Computed values

According to HSE06, Ca4AuAgN2 in Pm has a calculated gap between filled and empty levels of 0.000 eV.
At the PBEsol level, a neutral Sn vacancy (site 2 of 2) in Sn₃Pd₁₂Mo in P4/mmm (32 atoms per supercell) (remark: doubtful) shows a net spin moment of the cell of 0.753 μB.